Computed values

## fluorinated m-HfO2(001) with 7.6 bridging F/nm², Cl atom (bonded to Zr; one of 2 alike) of intact adsorbed ZrCl4, surface coverage 0.95 nm⁻²
r2SCAN on r2SCAN+rVV10 geometries results
remark: one of several forms of this termination; the surface is metastable, as it has a lower form
Q_Bader of Cl (ground state): -0.58 e
QTAIM charge of Cl in the presence of the core hole, including the hole's charge: 0.10 e
Bader electrons gained by the adsorbate upon core-hole creation (overestimates the charge transfer): 0.17
full span of initial-state Cl 2p3/2 XPS shifts within the set of like atoms (highest − lowest): 0.26 eV